Computed values

Within HSE06, a silicon dangling bond with three carbon back bonds near the interface between SiO$_{2}$ and the polar surfaces of 4H-SiC (0.8 Å into the 4H-SiC from interface 1, the Si face, (0001), of 4H-SiC against SiO2, total charge +1, reaction: Si-H → H in one of that atom's back bonds) (remark: one path at one site in one model; this method missed its lab check) is found to have an energy of the transition state relative to the neutral passivated site alone and a hole at the valence edge of 4H-SiC of 1.84 eV and an energy of the final state relative to the neutral passivated site alone and a hole at the valence edge of 4H-SiC of 1.76 eV. Within HSE06, a Si DB backed by three C atoms near the 4H-SiC(0001)/Al$_{2}$O$_{3}$ interface (0.9 Å into the 4H-SiC from interface 1, the Si face, (0001), of 4H-SiC against Al2O3, total charge +1, reaction: Si-H → bare Si + H in a nearby bond) (remark: one path at one site in one model; this method missed its lab check) is found to have an energy of the transition state relative to the neutral passivated site alone and a hole at the valence edge of 4H-SiC of 2.13 eV.